| compound | symmetry | case | functional | CBM depth below vacuum [eV] | experiment |
|---|---|---|---|---|---|
| zinc-blende GaP | F-43m | (110) surface, 3.8 Å film | DFT (PBEsol) | 3.82 | electron affinity = 3.45 eV (single crystal, (110) face, cleaved surface, approximate preliminary value, photoemission) |